With N12, we obtain for Ba3ZnHgP4 (Cm) a cell volume per atom of 25.7 Å³/atom.

With r²SCAN+D3(BJ)-ATM, we obtain for the (100) CuPdSc surface (Cmcm, #63) (8.5 Å thick layer) an electronic DOS in a window of about ±0.2 eV centered on the Fermi energy of 0.602 states/eV per atom.

With DFT-PBEsol, we obtain for a Cu atom occupying a Pt lattice site in BaP2Pt (P2/m, #10) (sublattice concentration 1/8) a substitutional energy of 1.73 eV.

With DFT-PBEsol, we obtain for SrCoSi (P4/nmm) a bulk modulus B of 41 GPa.

Calculations on Co at a substitutional site in fcc copper (Co doping level: 3.7%) with DFT-r2SCAN (remark: doubtful: the k-mesh, or the interpolation on it, may be too coarse) yield an electronic DOS in a window of about ±0.4 eV centered on the Fermi energy of 0.304 states/eV per atom.

Calculations on a neutral vacant W site (site 2 of 3) in S5Se3VW3 (P3m1, #156) (36-atom host supercell) with DFT (LDA) yield an electronic DOS in a window of about ±0.4 eV centered on the Fermi energy of 0.272 states/eV per atom, a spin polarization around the Fermi energy of -2.31 %, a total magnetic moment per cell of 1.481 μ_B and a maximum atom-resolved spin moment of 0.462 μ_B.

Calculations on a neutral vacant Zn site (site 1 of 3) in CaZn11 (I4_1/amd, #141) (24-atom host supercell) with DFT (LDA) yield an electronic DOS in a window of about ±0.4 eV centered on the Fermi energy of 0.225 states/eV per atom.

With DFT-r2SCAN, we obtain for the (100) AgBPt2 surface (P2_1/m, #11) (11.2 Å thick layer) a work function φ of 5.07 eV.

With DFT-PBEsol, we obtain for the (100) surface of Pb3S2Se (Immm) (8.4 Å film) an ionisation energy of 4.62 eV.

With DFT-PBEsol, we obtain for As3In7Sb4 (R3m, #160) an elastic modulus C33 of 86.01 GPa, an elastic modulus C44 of 19.63 GPa, an isotropic Poisson ratio (VRH) of 0.301 and a hardness (Vickers, empirical estimate) of 3.249 GPa.

With TASK, we obtain for B substituting for Ge in ZrGeO4 (I41/a) (1 in 8) a total magnetic moment per cell of 1.002 μ_B and a maximum atom-resolved spin moment of 0.201 μ_B.

With mBJ, we obtain for Mn substituting for Pt in PtN2 (Pa-3) (25% Mn) a calculated largest energy gap near the Fermi level of 0.854 eV and a calculated energy of the lowest unoccupied state relative to the highest occupied state of 0.854 eV.

Calculations on a (100) film of CdMgO6Zn4 (t_film ≈ 13 Å, surface ∥ parent {001}_tet) with DFT-r2SCAN yield a calculated minimum direct energy gap of 1.321 eV.

Calculations on the (100) AuCuInPt surface (I-4m2, #119) (4.0 Å thick layer) with DFT-r2SCAN (remark: doubtful) yield an electronic DOS in a window of about ±0.2 eV centered on the Fermi energy of 0.318 states/eV per atom.

With MS-PBEl, we obtain for AlN2W (P3m1, #156) an electronic DOS in a window of about ±0.4 eV centered on the Fermi energy of 0.245 states/eV per atom.

Calculations on the (100) AlGa4N3P2 surface (C2, #5) (15.4 Å thick layer) with DFT-HSE06 yield a calculated electronic band gap of 1.24 eV.

With DFT-r2SCAN, we obtain for the (101) Si3VW4 surface (I4/mcm, #140) (8.6 Å thick layer) an electronic DOS in a window of about ±0.2 eV centered on the Fermi energy of 0.671 states/eV per atom.

With PET-OMAD-S (machine-learned potential), we obtain for a neutral vacant Ti site (site 2 of 2) in Ir2Nb3Ti3 (Pmm2, #25) (vs. pure elements, 32 atoms/cell) an energy of formation of 2.79 eV.

Calculations on Co2Sc3Zn (P4/mmm, #123) with DFT-PBEsol yield a bulk modulus B of 110 GPa.

Calculations on a (001) film of F3InLi (thickness ≈ 13 Å, indices referred to the ordered cell, Tl substituted for the outermost In) with DFT-PBEsol yield an average distance from each atom to its closest neighbor of 1.970 Å, a z_max − z_min of the atomic positions of 12.71 Å and a distance from a substituted site to the nearest host atom in the film of 2.162 Å.

Calculations on CaO5V2 (Cmcm, #63) with r²SCAN+D3(BJ) yield a directionally averaged hole effective mass (harmonic mean) of 5.635 m_0 and a maximum atom-resolved spin moment of 0.775 μ_B.

Calculations on a (101) film of Cu2Pd3V (~13 Å thick ({301} of the parent tetragonal lattice), outermost Cu replaced by Au) with DFT-HSE06 yield a calculated electronic band gap of 0.00 eV.

With DFT-PBEsol, we obtain for K3NbO2Se2 (Fmm2, #42) a m_e* of 1.06 m_0.

Calculations on the (101) Sc5Si3 surface (I4/mcm, #140) (9.5 Å thick layer) with DFT-r2SCAN yield a work function φ of 3.42 eV.